[r2SCAN+rVV10] Dy1 Rb2 S4 Y1 in P2/m: me* at 5° from the ab-plane normal = 0.69 m_e, effective mass of electrons in the plane perpendicular to that direction = 0.51 m_e
[r2SCAN+rVV10] K3 S2 Ta1 Te2 in Fmm2: electron effective mass along b = 0.61 m_e, effective electron mass in the a direction = 1.6 m_e, effective mass of electrons along the crystallographic c axis = 2.6 m_e
[r2SCAN+rVV10] C9H12N2O3S in P-1: electron effective mass at 6° from the b axis = 3.7 m_e, electron mass in a direction 11° away from the perpendicular to the b–c plane = 11 m_e, me* at 7° from the ab-plane normal = 28 m_e
[r²SCAN] Na6 O6 Os1 in R-3: me* in the ab plane = 9.6 m_e, effective mass of electrons along the crystallographic c axis = 13 m_e